## orthorhombic Al<sub>2</sub>In<sub>4</sub>B<sub>2</sub>Sb<sub>5</sub>As<sub>3</sub> in Imm2
r2SCAN meta-GGA results
mean distance from Sb to its nearest neighbour: 2.388 Å